Computed values

* wurtzite GaN, nitrogen on the gallium site, charge +3, spin 1/2, about Cs symmetry, nucleus: Ga with 4 N at 1.93 to 1.95 Å, 1.95 Å from the atom with the most spin: DD-PBE0 on HSE06 geometries (remark: the isotropic part lacks core polarization) A_iso(⁶⁹Ga) -92.3 MHz, Ga-69 dipolar hyperfine constant A_dip (A∥ = A_iso + 2A_dip) 3.51 MHz